compound; symmetry; method; reaction energy for O2 evolution [eV per molecule]; weight fraction released as O2 in the first step [%]
orthorhombic Cd2SnO4; Pbam; DFT-r2SCAN; 5.24; 7.9